First-principles data

compound	space group	case	theory	γ$_{surf}$ [J/m²]
potassium hexafluoroantimonate(V)	P4$_{2}$/mcm, #132	(110) facet	r²SCAN	0.17